We ran r2SCAN meta-GGA on MgZn<sub>2</sub>O<sub>3</sub> in P-3m1 and found that its average ε<sub>∞</sub> is 4.141.
We ran DFT (PBEsol) on Ni<sub>2</sub>SiO<sub>4</sub> spinel and found that its E<sub>form</sub> is -1.6 eV per atom. In experiments on Ni2SiO4 (Fd-3m), the formation enthalpy is -328 kcal/mol (spinel, 298 K).
We ran HSE06@PBE on Sn<sub>2</sub>BiNbO<sub>6</sub> in Pmm2 and found that its calculated electronic band gap is 2.6 eV.
We ran DFT (PBEsol) on Cd<sub>2</sub>MgF<sub>6</sub> in P-3m1 (remark: without LO-TO splitting) and found that its top zone-centre optical mode is 442 cm⁻¹.
When PbSn<sub>2</sub>O<sub>3</sub> in P4/nmm (uniaxial strain ∥ [001]: +1.5%, transverse dimensions constant) is calculated with DFT-LDA, the ΔE vs. the undeformed cell is 0.415 meV atom⁻¹ and the applied uniaxial stress (σ > 0 for tension) is 0.502 GPa.
When Cs<sub>2</sub>LiBiI<sub>6</sub> in P4/mmm is calculated with HSE06@PBE, the calculated electronic band gap is 0.9 eV.
We ran DFT (PBEsol) on NbSi5C6 in P3m1 (-0.8% biaxial strain in the (0001) plane) and found that its N(E) within ~0.4 eV of E<sub>F</sub> is 0.202 states/eV per atom, its ΔE vs. the undeformed cell is 2.768 meV atom⁻¹ and its mean in-plane stress σ<sub>∥</sub> (positive = tensile) is -4.379 GPa.
We ran SevenNet-0 (machine-learned potential) on Sr<sub>3</sub>VMnO<sub>8</sub> in R3m and found that its V/N is 15 Å^3/atom.